r2SCAN meta-GGA run on monoclinic Sr3Au4Al2 (C2/m, #12), platinum substituting for gold (Pt_Au) (3-fold site), 1 in 12 finished: D(E) averaged from about 0.4 eV below to about 0.4 eV above EF = 0.515 states/eV per atom
r2SCAN meta-GGA run on trigonal Nb6SnS8 (P-3, #147) finished: D(E) averaged from about 0.4 eV below to about 0.4 eV above EF = 0.230 states/eV per atom
GAM run on Ti4CuAl3 (P3m1), Ga substituting for Al (next to 9 Al and 3 Cu), 1 in 12 finished: D(E) averaged from about 0.4 eV below to about 0.4 eV above EF = 0.912 states/eV per atom
r2SCAN meta-GGA run on tetragonal Ti3MoFe2 (P4/mmm, #123) finished: D(E) averaged from about 0.4 eV below to about 0.4 eV above EF = 0.625 states/eV per atom
r2SCAN meta-GGA run on hcp aluminium, substitutional cobalt atom (Co_Al), 1 in 36 (remark: doubtful) finished: D(E) averaged from about 0.4 eV below to about 0.4 eV above EF = 0.374 states/eV per atom
DFT (PBEsol) run on triclinic Fe2Co3NiPd2 (P-1, #2) finished: D(E) averaged from about 0.4 eV below to about 0.4 eV above EF = 1.113 states/eV per atom, degree of spin polarisation around EF = -59.88 %, largest local magnetic moment (spin contribution) = 2.667 μ_B
r2SCAN meta-GGA run on Sr7Bi3O2 (I4/mmm), Ba substituting for Sr (site 3 of 3), 1 in 14 finished: D(E) averaged from about 0.4 eV below to about 0.4 eV above EF = 0.418 states/eV per atom
HSE06 hybrid DFT run on V4MoRh5 (P4/mmm) finished: D(E) averaged from about 0.4 eV below to about 0.4 eV above EF = 0.746 states/eV per atom
r2SCAN meta-GGA run on monoclinic W2V2S5Te3 (Pm, #6) finished: D(E) averaged from about 0.4 eV below to about 0.4 eV above EF = 0.500 states/eV per atom
optB88-vdW run on hexagonal Ti6PtTe2 (P-62m, #189), neutral tellurium-site vacancy (V_Te), 27-atom cell finished: D(E) averaged from about 0.4 eV below to about 0.4 eV above EF = 1.095 states/eV per atom
HSE06 hybrid DFT run on rhombohedral Sc4Au3Ge (R-3m, #166), neutral scandium-site vacancy (V_Sc) (14-fold site), 32-atom cell finished: D(E) averaged from about 0.4 eV below to about 0.4 eV above EF = 0.445 states/eV per atom
GAM run on tetragonal Zr4NiGa (I422, #97), neutral nickel-site vacancy (V_Ni), 24-atom cell finished: D(E) averaged from about 0.4 eV below to about 0.4 eV above EF = 1.174 states/eV per atom
optB88-vdW run on tetragonal Zr2Ir2CoNiAl2 (P-4m2, #115), copper substituting for nickel (Cu_Ni), 1 in 4 finished: D(E) averaged from about 0.4 eV below to about 0.4 eV above EF = 0.572 states/eV per atom, degree of spin polarisation around EF = 10.31 %, largest local magnetic moment (spin contribution) = 1.021 μ_B
r²SCAN+SOC run on Sc6GeS5 (C2/m) finished: D(E) averaged from about 0.4 eV below to about 0.4 eV above EF = 0.438 states/eV per atom
r2SCAN meta-GGA run on Mg14YMn (P-6m2), Cd substituting for Mg (next to 12 Mg), 1 in 42 finished: D(E) averaged from about 0.4 eV below to about 0.4 eV above EF = 0.477 states/eV per atom, degree of spin polarisation around EF = -11.47 %, total magnetic moment per cell = 14.46 μ_B, largest local magnetic moment (spin contribution) = 4.181 μ_B
r2SCAN meta-GGA run on trigonal Ca3LaZn8 (P3, #143), neutral zinc-site vacancy (V_Zn) (site 3 of 4), 36-atom cell finished: D(E) averaged from about 0.4 eV below to about 0.4 eV above EF = 0.466 states/eV per atom
HSE06 hybrid DFT run on monoclinic SrPd3P (C2/m, #12), neutral palladium-site vacancy (V_Pd) (12-fold site), 30-atom cell finished: D(E) averaged from about 0.4 eV below to about 0.4 eV above EF = 0.332 states/eV per atom
r2SCAN meta-GGA run on monoclinic Au2CuSn3 (C2/m, #12) finished: D(E) averaged from about 0.4 eV below to about 0.4 eV above EF = 0.351 states/eV per atom
r2SCAN meta-GGA run on L21 MnFe2Si, titanium substituting for iron (Ti_Fe), 1 in 16 (remark: doubtful: the cells may be in different spin or electronic states, so their differences needn't come from the stated change) finished: D(E) averaged from about 0.4 eV below to about 0.4 eV above EF = 0.639 states/eV per atom, degree of spin polarisation around EF = 54.49 %, total magnetic moment per cell = 26.02 μ_B
r²SCAN+rVV10 run on trigonal Sr3Fe2GaO9 (P-3m1, #164), neutral oxygen-site vacancy (V_O) (next to 2 Fe), 45-atom cell finished: D(E) averaged from about 0.4 eV below to about 0.4 eV above EF = 0.114 states/eV per atom, degree of spin polarisation around EF = 85.01 %, total magnetic moment per cell = 23 μ_B, largest local magnetic moment (spin contribution) = 3.162 μ_B
vdW-DF-cx run on tetragonal CaLa2CBi (P4/mmm, #123), boron substituting for carbon (B_C), 25% B finished: D(E) averaged from about 0.4 eV below to about 0.4 eV above EF = 0.559 states/eV per atom
r2SCAN meta-GGA run on trigonal Ba3CaSn2O9 (P-3m1, #164), neutral barium-site vacancy (V_Ba) (site 1 of 2), 30-atom cell finished: D(E) averaged from about 0.4 eV below to about 0.4 eV above EF = 0.947 states/eV per atom
r2SCAN meta-GGA run on cubic ScNi4Cu (F-43m, #216), neutral scandium-on-copper antisite (Sc_Cu), 24-atom cell finished: D(E) averaged from about 0.4 eV below to about 0.4 eV above EF = 0.797 states/eV per atom
DFT-LDA run on rhombohedral MgNi6Ga8 (R-3, #148), neutral magnesium-on-gallium antisite (Mg_Ga) (6-fold site), 30-atom cell finished: D(E) averaged from about 0.4 eV below to about 0.4 eV above EF = 0.356 states/eV per atom
r²SCAN+rVV10 run on tetragonal Zr4CuGa (P4/mcc, #124) (remark: doubtful: the average over energy may be far from the value at the Fermi level itself, and can even change the other way) finished: D(E) averaged from about 0.4 eV below to about 0.4 eV above EF = 1.131 states/eV per atom
HSE06 hybrid DFT run on tetragonal Ca2ZnSn (P4/mmm, #123) finished: D(E) averaged from about 0.4 eV below to about 0.4 eV above EF = 0.329 states/eV per atom
SG4 run on MgNbPd6 (P4/mmm), Mo substituting for Nb, 1 in 4 (remark: doubtful) finished: D(E) averaged from about 0.4 eV below to about 0.4 eV above EF = 0.543 states/eV per atom
DFT (PBEsol) run on trigonal Au2Ag7 (P-31m, #162) finished: D(E) averaged from about 0.4 eV below to about 0.4 eV above EF = 0.249 states/eV per atom
r²SCAN+D3(BJ)-ATM run on SrMo31 (Fm-3m) finished: D(E) averaged from about 0.4 eV below to about 0.4 eV above EF = 0.571 states/eV per atom
r2SCAN meta-GGA run on tetragonal Nb3Ni2 (I4/mmm, #139) finished: D(E) averaged from about 0.4 eV below to about 0.4 eV above EF = 0.926 states/eV per atom
HSE06 hybrid DFT run on rhombohedral Sr2CaAl9 (R-3m, #166) finished: D(E) averaged from about 0.4 eV below to about 0.4 eV above EF = 0.341 states/eV per atom
HSEsol run on vanadium aluminium carbide MAX phase (P63/mmc, #194), magnesium substituting for vanadium (Mg_V), 1 in 16 finished: D(E) averaged from about 0.4 eV below to about 0.4 eV above EF = 0.355 states/eV per atom